Within r2SCAN meta-GGA, YRu₂Si₂ [I4/mmm] is found to have a net magnetic moment μ of 0.00 μB/atom.

Within r2SCAN meta-GGA, NaY₂Se₃ [P6₃/mmc] is found to have a density ρ of 4.80 g/cc, an energy relative to competing phases of 23 meV/atom, a cohesive energy (E_coh) of 4.80 eV per atom and a DOS(EF) of 0.24 per eV per atom.

Within r2SCAN meta-GGA, Bi2MgO4 [C2/m] is found to have a density ρ of 7.99 g/cc, an energy relative to competing phases of 49 meV/atom and a cohesive energy (E_coh) of 4.24 eV per atom.

Within r2SCAN meta-GGA, W₇Re₂B₄C₇ [Pmm2] is found to have a net magnetic moment μ of 0.00 μB/atom.

the V₂W (103) surface [I4/mmm] was studied in r2SCAN meta-GGA, where its specific surface energy equals 2.94 J/m².

Within an optimally tuned hybrid with spin-orbit coupling, chalcopyrite copper aluminum ditelluride is found to have a calculated energy gap of 2.20 eV. Experiment gives it a band gap of 2.06 eV (chalcopyrite, 300 K).

Interstitial H in LiAgZnSnTe4 [I-4] was studied in the study of a defect (r2SCAN+rVV10, against HSE06's band edges), where its defect formation energy E_f (EF at midgap, most favorable chemical potentials) equals 1.66 eV.

the ScAu₂In (001) surface [P4/mmm] (slab: large) was studied in learned potential, on a structure that it relaxed and DFT didn't, where its MLIP adsorption energy of H (MLIP-relaxed structure, no DFT relaxation) equals -0.17 eV, its MLIP adsorption energy of S (MLIP-relaxed structure, no DFT relaxation) equals -1.11 eV and its MLIP-predicted adsorption energy difference (H minus S) at the MLIP-optimized geometry without DFT reoptimization equals 0.94 eV.

LiMoO₂ [Cmc2₁] was studied in r2SCAN+U, where its G-modulus equals 34 GPa and its elastic modulus (E) equals 93 GPa.

Within r2SCAN+rVV10, HgIn₂SnS₆ [I4₁/amd] is found to have a density ρ of 5.20 g/cc, an energy relative to competing phases of 24 meV/atom and a cohesive energy (E_coh) of 3.38 eV per atom.

Within r2SCAN meta-GGA, VMo [Pm3̄m] is found to have a ΔEf of -0.13 eV per atom.

Within r2SCAN meta-GGA, Pd₅B₂ [P3̄m1] is found to have a density ρ of 10.26 g/cc, an energy relative to competing phases of 154 meV/atom, a cohesive energy (E_coh) of 4.80 eV per atom and a DOS(EF) of 0.63 per eV per atom. Measurements on Pd5B2 (C2/c) find a density of 10.684 g/cm³ (X-ray).

Within r2SCAN meta-GGA, the (113) surface of NiCu5Ge2 [P4/mmm] (no spin) is found to have a specific surface energy of 1.23 J/m².

CsGaSe₃ [P2₁/c] was studied in r2SCAN+rVV10, where its bulk modulus B equals 15 GPa.

A (0001) slab of TlIn₂Ga₂O₆(AsO₄) [R3̄] was studied in DD-RSH-CAM, as a correction to r2SCAN+rVV10, where its depth of the valence band maximum below the vacuum level from DD-RSH-CAM equals 12.27 eV and its DD-RSH-CAM electron affinity equals 8.65 eV.

Within r2SCAN meta-GGA, zinc tin phosphide [P4̄m2] is found to have a cell volume per atom of 22.6 Å³/atom.

RbZnAlF₆ [Imma] was studied in r2SCAN+rVV10, where its net magnetic moment μ equals 0.00 μB/atom.

SnGeSe₂ [Pm] was studied in vdW-DF3-opt2, where its density ρ equals 5.81 g/cc and its energy relative to competing phases equals 20 meV/atom.

Y₂MgSiO₆ [P2₁/c] was studied in r2SCAN meta-GGA, where its ΔEf equals -3.46 eV per atom.

YAl₂Si₂ [P3̄m1] was studied in r2SCAN meta-GGA, where its ΔEf equals -0.41 eV per atom.

Within r2SCAN meta-GGA, sodium calcium pyrophosphate [P1̄] is found to have a bulk modulus B of 50 GPa.

Within r2SCAN meta-GGA, Ca₃MgTi₂O₈ [P2₁/c] is found to have a stabilization energy due to electron self-trapping of 0.87 eV, an electron polaron level depth (E_CBM − ε_pol) of 2.09 eV and an energy level below the CBM of an electron self-trapped on Ti of 2.09 eV.

Within r2SCAN+rVV10, CsCd₄As₃ [P4/mmm] (elements: metals) is found to have an energy cost of the most favourable interchange of two atoms of different species of 2.00 eV.

Within r2SCAN+U, an oxygen interstitial (Oᵢ) in Ba₄CaLaFe₆O₁₆ [P4/mmm] is found to have a single-atom oxygen binding energy in the host of 0.23 eV, a volume occupied by a single inserted O atom of -3.9 Å^3, a M_tot(host cell + one O atom) − M_tot(host cell) of 0.00 μ_B and a magnitude of the relaxation volume of a single O interstitial of 3.9 Å^3.